Simulation summary

PBE predicts that HfSi (space group Cmmm) (on the lattice of TiSi) (remark: doubtful) has a density of states within about 0.2 eV of the Fermi level of 0.325 states/eV per atom.
PW91 gives In₃CuAg₂Au₉ (space group P3m1, No. 156) (at a pressure of 8 GPa) a density of states within about 0.4 eV of the Fermi level of 0.311 states/eV per atom.